First-principles data

* Heusler SnCo2Mn: HSE06 calculated band gap 0.00 eV
* fluorite-type strontium bromide: HSE06 calculated band gap 5.26 eV